Simulation summary

## a-InGaZnO4 model prepared by cooling at 270 K/ps, O atom (neighbours Ga at 1.82 Å (which has 5 O), Ga at 1.94 Å (5 O), In at 2.18 Å (6 O)), lower-energy rearrangement of defect-free quenched sample 5, with a broadening of 1 eV, photon energies calibrated to the peak measured for ZnO
LAK with a full core hole on r2SCAN geometries results
remark: such values missed their lab check; a learned potential made the glass
E_onset (O K-edge, σ = 0.25 Mb): 532.26 eV
centroid energy of the O K-edge absorption spectrum between 528 and 548 eV: 538.73 eV
oxygen K-edge absorption peak energy (1st of 3 peaks): 534.0 eV
O K-edge absorption peak energy (2nd of 3 peaks): 535.7 eV
E_peak (O K-edge absorption, peak 3 of 3): 539.4 eV